Calculated properties

ordered Ge0.1875Si0.8125 [#6], Ga_{Si} defect (site 7 of 13), 3.85% Ga substitution / GFN1-xTB (tight binding) / calculated widest gap near the Fermi level: 0.251 eV / calculated gap between filled and empty levels: 0.000 eV
InAlAsSb (11-20) [#160], d_slab = 8.7 Å / DFT-r2SCAN / electron affinity: 3.97 eV
Y2Sc3N5 (110) [#139], d_slab = 4.7 Å / DFT-r2SCAN (remark: doubtful: it includes the strain energy of another functional's geometry) / surface energy: 1.10 J/m2
BaMg2Tl [Fm-3m], (110) surface, 10.8 Å film / DFT-PBEsol / surface energy: 0.41 J/m2